Q: What does PBE give for trigonal Sn₂CSi (P3m1)?
A: The D_calc is 5.268 g/cc, the mean nearest-neighbour distance is 2.328 angstrom, the unit-cell edge length a is 3.913 angstrom, the unit-cell edge length c is 6.599 angstrom and the mean distance between the carbon site and the 4 closest atoms is 2.316 angstrom.

Task: estimate the PET-MAD-S 1.6 (machine-learned potential) result for tetragonal TaNb₂C₃ (I4/mmm).
Answer: atomic volume 11.3 Å³ per atom

Q: What does r²SCAN give for MgMo4Al (C2/m) (-2.4% biaxial strain in the (001) plane)?
A: The atomic volume is 15.7 Å³ per atom.

Task: estimate the PBEsol result for monoclinic In₂GaAl₃N₆ (Cm).
Answer: unit-cell edge length a 12.02 angstrom, cell parameter along the b axis 3.246 angstrom, unit-cell edge length c 7.715 angstrom, D_calc 5.299 g/cc, mean nearest-neighbour distance 1.939 angstrom and β angle of the conventional unit cell 104.9 °